DFT results

According to the study of adsorption in BEEF-vdW (on RPBE's structures), the (11-20) surface of Cu3ZnAl2 (space group P-3m1) (slab: large) has a BEEF-vdW ensemble spread of the H* binding energy of 0.07 eV, a BEEF-vdW ensemble standard deviation of the CO adsorption energy of 0.09 eV and a σ$_{BEEF}$-vdW(ΔE$_{ads}$(H) − ΔE$_{ads}$(CO)) of 0.05 eV.
At the the study of adsorption in BEEF-vdW (on RPBE's structures) level, tetragonal ZrGa$_{2}$Ge(112) (space group I$\bar{4}$m2) shows a BEEF-vdW ensemble spread of the H* binding energy of 0.06 eV, a BEEF-vdW ensemble standard deviation of the OH adsorption energy of 0.17 eV and a σ$_{BEEF}$-vdW(ΔE$_{ads}$(H) − ΔE$_{ads}$(OH)) of 0.15 eV.
At the the study of adsorption in BEEF-vdW (on RPBE's structures) level, rhombohedral ordered Zr$_{1.5}$Ti$_{0.5}$CN(01$\bar{1}$8) (space group R$\bar{3}$m) (slab: large) shows a BEEF-vdW ensemble spread of the H* binding energy of 0.09 eV, a BEEF-vdW ensemble spread of the N* binding energy of 0.16 eV and a BEEF-vdW ensemble uncertainty in the adsorption energy difference between H and N of 0.11 eV.
According to the study of adsorption in BEEF-vdW (on RPBE's structures), orthorhombic Nb$_{2}$SiP$_{2}$(001) (space group Pmmn) (slab: large) has a BEEF-vdW ensemble spread of the H* binding energy of 0.07 eV.
At the the study of adsorption in BEEF-vdW (on RPBE's structures) level, cubic OsO$_{2}$(111) (space group Pa$\bar{3}$) (slab: large) shows a BEEF-vdW ensemble spread of the H* binding energy of 0.12 eV, a BEEF-vdW ensemble spread of the S* binding energy of 0.13 eV and a BEEF-vdW ensemble uncertainty in the adsorption energy difference between H and S of 0.05 eV.
According to the study of adsorption in BEEF-vdW (on RPBE's structures), tetragonal YPd$_{2}$In(114) (space group I4/mmm) (slab: large) has a BEEF-vdW ensemble spread of the H* binding energy of 0.07 eV, a BEEF-vdW ensemble standard deviation of the CO adsorption energy of 0.18 eV and a σ$_{BEEF}$-vdW(ΔE$_{ads}$(H) − ΔE$_{ads}$(CO)) of 0.16 eV.
According to the study of adsorption in BEEF-vdW (on RPBE's structures), the (01-12) surface of Ti2TaC3 (space group P-3m1) (slab: large) has a BEEF-vdW ensemble spread of the H* binding energy of 0.10 eV.
According to the study of adsorption in BEEF-vdW (on RPBE's structures), the (0001) surface of In3Hf6N4 (space group P-6m2) (slab: large) has a BEEF-vdW ensemble spread of the H* binding energy of 0.10 eV.